chalcopyrite ZnSnSb2(110)/tetragonal InGaSb2(112) [zincblende (110)] interface, lattice match 2 / HSE06 (remark: not checked against measurements) / valence band discontinuity ΔEv (positive if higher in ZnSnSb2) -0.02 eV / conduction band discontinuity ΔEc (positive if higher in ZnSnSb2) 0.23 eV